r²SCAN run on ordered Hf0.25Ti0.75In0.5Al0.5 (space group #107) finished: heat of formation = -0.35 eV/atom
MS-PBEl run on BiBO3 (space group P21/c) (remark: doubtful: it includes the strain energy of another functional's geometry) finished: heat of formation = -1.75 eV/atom
PET-OMAD-S (machine-learned potential) run on Ir1 Ru1 W2 (space group #12) finished: heat of formation = -0.14 eV/atom
optB88-vdW run on La1 Mg8 (space group #139) (remark: doubtful: it includes the strain energy of another functional's geometry) finished: heat of formation = -0.05 eV/atom